Crystal  Space group  Theory  Shear modulus [GPa]  Tensile modulus [GPa]
orthorhombic Hg₂Li₂S₃  Fmm2  DFT (r2SCAN)  5  12